second activated complex formed when an aqueous OH⁻ ion cleaves the gallium–antimony bond of the GaSb model compound Ga(OH)₂(H₂O)-SbH₂, 3 further explicit waters, etchant at 1 mol/L, hydrolysis; at this point: H transfer / ωB97M-V/SMD//B3LYP-D4 / central Ga atomic charge (IAO) 1.35 e / IAO charge q(Sb) of the leaving atom -0.17 e
reaction intermediate for Ga–P bond cleavage by OH⁻ in the GaP cluster model Ga(OH)₂(H₂O)-PH₂ in aqueous solution, 4 further explicit waters, etchant at 1 mol/L, hydrolysis; at this point: with the bond broken and no new group other than water on the metal / ωB97M-V/SMD//B3LYP-D4 / central Ga atomic charge (IAO) 1.37 e / IAO charge q(P) of the leaving atom -0.63 e
second transition state in the aqueous oxidation of the Ga-N bond of GaCl2(H2O)-NH2 (a cluster model of GaN) by H2O2, 3 further explicit waters, etchant at 1 mol/L, multistep oxidation; at this point: Ga-O forms, N-O forms, Ga-N breaks and O-O breaks / ωB97M-V/SMD//B3LYP-D4 (remark: probably too high, as this functional overestimates saddles with a long O-O bond) / central Ga atomic charge (IAO) 1.06 e / IAO charge q(N) of the leaving atom -0.75 e / Wiberg bond order of the Ga–O bond being formed 0.35